DFT results

crystal, system, method, remark, stable charge across the gap of Si0.25Ge0.75 [e]
regular Si–Si bond with an extra O near the interface of SiO₂ on Si₀.₂₅Ge₀.₇₅(001) at its own relaxed lattice constant, "z = 0.7 Å into Si₀.₂₅Ge₀.₇₅, with z = 0 at interface 2", HSE06 hybrid DFT, one site in one model; shallow levels aren't counted, 0.00